compound	space group	system	theory	remark	result	measured
Ti2ZrN3	I4/mmm	-	r²SCAN	-	density of states within about 0.4 eV of the Fermi level 0.397 states/eV per atom	-
CoAl2	P-3m1	(11-20) surface, 5.5 Å slab	MACE-MPA-0 (machine-learned potential)	-	surface energy 1.54 J/m2	-
hcp Ag	P63/mmc	(0001) surface, 4.7 Å film	r²SCAN	doubtful: the k-mesh, or the interpolation on it, may be too coarse	work function 4.47 eV	Ag (Fm-3m): work function 4.7 eV (mean of literature values)
ordered Sn0.5Si0.5C	P3m1	neutral C vacancy (V_{C}) (next to 1 Si), 32-atom supercell, referenced to the pure elements	MACE-MPA-0+D3(BJ) (machine-learned potential)	-	formation energy 0.19 eV	-
Li3Cl2Br	Immm	-	HSE06@PBE	-	calculated band gap 6.74 eV	-
Ti5MoN6	C2/m	-	r²SCAN	-	lattice constant a 9.497 Å; lattice constant b 4.257 Å; lattice constant c 6.020 Å; density 6.033 g/cm³; mean distance to the nearest neighbour 2.097 Å; β of the conventional cell 108.5 °	-
In2GaSb3	P3m1	-	PBEsol	-	volume 32.6 Å³/atom	-
RhAl3	P4/mmm	(110) surface, 4.0 Å slab	LDA	-	density of states within about 0.2 eV of the Fermi level 0.579 states/eV per atom	-
LaCu2Si2	I4/mmm	(100) surface, 4.1 Å slab	r²SCAN	-	density of states within about 0.2 eV of the Fermi level 0.363 states/eV per atom	-
ordered Ge0.5SiSn0.5C	P3m1	substitutional Ga impurity at the Ge site (Ga_{Ge}), 1/4 substitution	PBEsol	doubtful: it includes the strain energy of another functional's geometry	substitution energy 0.08 eV	-
BiSbSe2Te	R-3m	two-dimensional (2D) nanosheet, 3L	SevenNet-0+D3(BJ) (machine-learned potential)	-	cleavage energy 0.48 J/m2	-
BiIn3O6	R3	Pb substituting for In (site 3 of 3), 1 in 9	PBE	-	net spin moment of the cell 0.992 μB; largest spin moment on one atom 0.192 μB	-
cubic diamond (C)	-	substitutional B (B_{C}), 1/32 substitution	optB88-vdW	doubtful	net spin moment of the cell 0.343 μB; largest spin moment on one atom 0.029 μB	-
CuAgCd	Cmcm	-	PET-OMat-S (machine-learned potential)	-	highest zone-centre vibration of the computed cell 247.4 cm⁻¹	-
Na2PtC2	P-3m1	(11-20) surface, 4.5 Å slab	SCAN	-	calculated smallest direct gap 0.950 eV	-
In2AlSbAs2	I-4m2	neutral antisite Al on the Sb sublattice (Al_{Sb}), biaxial ε_∥ = -3%, (001) plane in the ordered lattice's basis, cell size 30 atoms, μ_i at pure-element values	MACE-MPA-0 (machine-learned potential)	-	formation energy 0.85 eV	-